adsorbed H2O2 on bare Rh(111), intact molecule, surface coverage 1.01 nm^-2 / RPBE (remark: the same calculation in r2SCAN+rVV10 missed its lab check; at best metastable, as a reacted form is lower in r2SCAN+rVV10) / Ead (negative values indicate attraction to the surface) -0.13 eV
bare Ru(0001) versus methylated amorphous SiO2 (a model of SiOCH), with 2.8 Si-CH3 and 1.4 OH per nm², initial uptake of tricarbonyl(trimethylenemethane)ruthenium after the inhibitor 2,2,6,6-tetramethyl-3,5-heptanedione (enol) (100 Pa; a full layer wherever it stays), precursor at 10 Pa / transition-state theory on rev-vdW-DF2//r2SCAN+rVV10 (no better than guessing on published processes) (remark: this method missed its lab check on sticking probabilities; first steps on ideal surfaces, not a film's selectivity; one patch of a glass that a learned potential made; the limits are for a further step that takes 1 s or no time; the slab may have a lower form; this approach missed its lab check on selectivity; uptake on Ru(0001) is rough; uptake on SiOCH may be too low) / lower limit of log10 of the uptake-rate ratio Ru(0001)/SiOCH at 250 °C -10.8 / lower limit of log10 of the uptake-rate ratio Ru(0001)/SiOCH at 350 °C -9.1 / upper limit of log10(R_Ru(0001)/R_SiOCH) for uptake at 250 °C -8.4 / upper limit of log10(R_Ru(0001)/R_SiOCH) for uptake at 350 °C -5.0
the reaction SiI3N(C(CH3)(NCH3))(CH3)* → SiI2N(C(CH3)(NCH3))(CH3)* + I* on Sc/Si-terminated ScSi(010) (axes c < a < b) / harmonic transition-state theory on rev-vdW-DF2 (remark: this method missed its lab check on barriers; the program warned about an electronic state; it probably has a faster way to split; no saddle, as the path falls straight to the products; a reactant or product has no intact minimum; further bonds break past the saddle) / log10 of the backward rate constant in site⁻¹ s⁻¹ at 300 °C and unit coverages -8.5
amorphous InGaZnO4, In atom (bonded to 6 O at 2.11 to 2.49 Å), melt-quench model no. 1, without defects / r2SCAN with semicore states (remark: such values missed their lab check, which had only other elements; a learned potential made the glass; the sign means little, as η is near 1) / ¹¹⁵In NQCC (C_Q) 180 MHz
a-SiBCN containing 8 at.% H (Si28B24N54C8H10 cell), reaction B-N + H2 → B-H + H-N of one molecule with one B-N bond, mean value for 3 representative bonds / r2SCAN+rVV10 (remark: this method missed its lab check on reaction energies; the glass is a bond-switching model; this glass's gap and easiest reactions may be those of defects; at some sites the attacked bond doesn't fully break) / reaction energy ΔE referenced to the isolated molecule and the bare glass, negative if favorable 0.20 eV
OH-terminated amorphous SiO2 (4.1 OH nm⁻²), gain peak (mostly the symmetric C-H stretch of CH3 bonded to O) in the infrared difference spectrum (after less before, reacting groups only, field normal to the surface, 20 cm-1 line width) of the step O-H* + SiPh(OMe)3 → O-SiPh(OMe)2* + MeOH, in-plane cell area of 1.5 nm² / r2SCAN+rVV10 (remark: not checked against measurements; one small patch, and a learned potential made the glass; the product may have lower forms) / infrared intensity per cell of a single line as high as the gain peak 20 km/mol
ordered Hf0.5Zr0.5O2 (space group Pc, monoclinic), O vacancy, at an O site coordinated by 2 Hf and 2 Zr (mean distance 2.19 Å), magnetic moment 0 μB in charge state 0 and 1 μB in charge state -1, metastable configuration in charge state 0 / HSE06 / generalized coordinate change ΔQ, charge states 0/-1 2.17 amu^½ Å / peak atomic displacement for the 0/-1 charge-state pair 0.13 Å
gas-phase dissociative electron attachment e⁻ + SnCl4(NCMe) → SnCl3(NCMe)⁻ (as loosely held pieces) + Cl, NCMe: acetonitrile / r2SCAN-D4//ωB97X-D3(BJ) (remark: not checked against measurements) / Eth (thermochemical, 0 K) -0.74 eV
F-for-O substitution in amorphous In-Zn oxide with 1 In to every 3 Zn, EF = EC, relative to ½F2 and ½O2, O site bonded in the pristine host to Zn at 1.98, 2.03 and 2.04 Å and In at 2.06 Å / r2SCAN (remark: a learned potential made the glass; not checked against measurements; one site in one model) / formation energy of the defect in the +1 charge state -1.71 eV
hcp Ru (10-11)[1-210] symmetric tilt grain boundary containing Mn, 1 solute atom per 0.66 nm² / RPBE (remark: only its sign in r2SCAN was checked against measurements) / effect of solute on work of separation, per solute atom, Rice-Wang (positive = cohesion-enhancing, negative = embrittling), ground-state solute site on either fracture surface -0.18 eV
amorphous In-Ga-Zn oxide (In:Ga:Zn = 1:1:4), H atom (of a hydroxyl; nearest O at 0.968 and 2.62 Å; its O has Zn at 2.06 Å (which has 3 O), In at 2.27 Å (6 O), In at 2.34 Å (6 O)) at interstitial H (charge -1; as a hydroxyl; nearest metals Zn at 2.3 Å, In at 2.6 Å, Ga at 2.7 Å, In at 2.8 Å and Ga at 2.8 Å) / HSE06 on r2SCAN geometries (remark: such values missed their lab check, which had only other elements; a learned potential made the glass; it may ionize in a larger cell; metals trap two of the electrons, and in HSE06 such forms are almost never as stable as charge +1) / quadrupolar coupling C_Q(²H) 0.297 MHz / asymmetry ηQ of the quadrupole coupling tensor 0.02
bare Si(100), with buckled dimers (p(2×2)), O atom (bonded to C and Si, and to Si of the surface) of intact adsorbed Si(OEt)4, coverage 0.85 per nm² / r2SCAN ΔSCF on r2SCAN+rVV10 geometries (remark: not checked against measurements; at best metastable, as a reacted form is lower) / O 1s core-level shift (CLS) referenced to O bonded to C and Si in gas-phase tetraethoxysilane 1.37 eV / initial-state part of the O 1s shift (relative to O bonded to C and Si in gaseous Si(OEt)4) 3.58 eV / final-state (screening) part of the O 1s shift (relative to O bonded to C and Si in gaseous Si(OEt)4) -2.21 eV
gas-phase reaction Hf(N(CH3)2)3Cp + Si(NH2)4 → Hf(NHSi(NH2)3)(N(CH3)2)2Cp + HN(CH3)2, second reactant: a molecular model of an amino group; surface modeled: silicon nitride / ωB97M-V//ωB97X-D3(BJ) (remark: another of the model's groups binds in the highest saddle, which may lie too low) / Eckart transmission coefficient for the highest-energy transition state at 100 °C 1.1 / Eckart transmission coefficient for the highest-energy transition state at 200 °C 1 / Eckart transmission coefficient for the highest-energy transition state at 300 °C 1 / Eckart transmission coefficient for the highest-energy transition state at 400 °C 1
gas-phase reaction GeH2(C2H4) → GeH2 + C2H4 / a collision-limit estimate on ωB97M-V//PBE0-D3(BJ) (remark: not checked against measurements) / maximum possible log10 k∞ at 200 °C, k∞ in s⁻¹ 10.0 / maximum possible log10 k∞ at 300 °C, k∞ in s⁻¹ 11.2 / maximum possible log10 k∞ at 400 °C, k∞ in s⁻¹ 12.0
Ir (fcc) sigma-3 (111)[1-10] symmetric tilt grain boundary containing B, 1 solute atom per 0.77 nm² / RPBE (remark: only its sign in r2SCAN was checked against measurements) / change in Griffith work of interfacial separation per solute atom (Rice-Wang, negative if embrittling), solute kept at the site where cleavage finds it -0.47 eV
bare CoSi2(111), ending in a Si-Co-Si trilayer, surface Co atom (bonded to 7 Si, and to Cl of the adsorbate; 0.5 Å below the adsorbate-free surface's top heavy atom; one of 2 alike) beside reacted SiCl4 (split into Cl2Si (on Co) and 2 × Cl (on Co and Si)), coverage 0.91 per nm² / PBEsol ΔSCF on r2SCAN+rVV10 geometries (remark: its lab check passed, but had no case like this; its calibration, in a metal, may not carry over; other products may be lower) / Co 2p3/2 core-electron binding energy (CEBE) from EF on a scale anchored to one measured line 778.36 eV
C2F3⁻ + Br dissociation channel of electron attachment to an isolated C2F3Br molecule, parent molecule: bromotrifluoroethylene / r2SCAN-D4//ωB97X-D3(BJ) (remark: not checked against measurements) / Eth (thermochemical, 0 K) 1.30 eV
gaseous CuH(hfac)⁻, singlet, anion of: (hexafluoroacetylacetonato)hydridocopper / ωB97X-D3(BJ) / ZPE correction 1.956 eV
methyl-terminated OSG (SiCOH) with Me/Si ≈ 0.33 (Si30C10O55H30 cell), one HCl molecule / PBE0-D3(BJ) on r2SCAN+rVV10 geometries (remark: not checked against measurements; the glass is a bond-switching model; in some cells one of the path's saddles is unconfirmed, so the barrier may be too low, or the top is approximate, as no saddle converged, or what the saddle joins is unconfirmed, or a lower path may be missing) / median percolation barrier for permeation through 5 glass cells, each measured from the free gas 0.44 eV / median diffusion barrier over 5 cells (highest point on the lowest-barrier path through the glass, relative to the lowest-energy site) 0.88 eV
perovskite-type SrHfO3, (110) film, +2% biaxial epitaxial strain, Pnma / DD-PBE0 on r2SCAN+rVV10 geometries (remark: not checked against measurements) / calculated energy gap 6.2 eV
MoCl3 adsorbed on the Si-terminated Mo5Si3(110) surface / r2SCAN+rVV10//rev-vdW-DF2 (remark: the same calculation in rev-vdW-DF2 missed its lab check on binding energies) / harmonic Gibbs free energy of adsorption at 10 Pa and 200 °C -3.30 eV / harmonic Gibbs free energy of adsorption at 10 Pa and 300 °C -3.00 eV / harmonic Gibbs free energy of adsorption at 10 Pa and 400 °C -2.71 eV
a Ge dangling bond (backed by three Ge) near the interface of GeO2 on Ge(001), 0.9 Å into the Ge from interface 1, total charge 0, reaction: Ge-H + H2O → Ge-OH + H2 / RPBE (remark: one path at one site in one model; the products have a lower arrangement; not checked against measurements) / final-state energy relative to the isolated neutral passivated site and gas-phase H2O 1.48 eV
Sn2Ga3Ni5 (space group Cmcm, orthorhombic), r2SCAN-relaxed structure, a < c < b / r2SCAN+SOC + Boltzmann transport with a constant mean free path (remark: not checked against measurements) / three-axis average of the transverse orbital MR at a field-mean free path product of 100 T nm 3.6 % / three-axis average of the transverse orbital MR at a field-mean free path product of 1000 T nm 70 % / orbital LMR at B × MFP = 100 T nm (mean of three axes) 1.6 % / orbital LMR at B × MFP = 1000 T nm (mean of three axes) 21 %
Rh adatom on the Al-terminated (111) surface of CsCl-type RhAl, without reconstruction, thermodynamically most stable termination / r2SCAN (remark: not checked against measurements; this ideal face wouldn't be stable in equilibrium) / effective formation energy for the stoichiometric composition of the bulk at 300 °C, relative to that bulk 0.28 eV